Computed values

compound	system	functional	remark	isotropic ⁸⁹Y hyperfine coupling a [MHz]	axial ⁸⁹Y hyperfine coupling b (A∥ = a + 2b) [MHz]
cubic Y$_{2}$O$_{3}$	Ca-Zr pair ($\mathrm{Ca_{Y}}$–$\mathrm{Zr_{Y}}$), charge -1, spin 1/2, on the Y site with 6 O at a mean 2.28 Å and the Y site with 6 O at a mean 2.28 Å, about C1 symmetry, nucleus: Y with 6 O at 2.27 to 2.33 Å, 3.82 Å from the atom with the most spin	PBEsol on HSE06 geometries	hardly checked against measurements for such a metal; the orbital term is left out, and may be large; the isotropic part lacks core polarization	-24.1	-1.11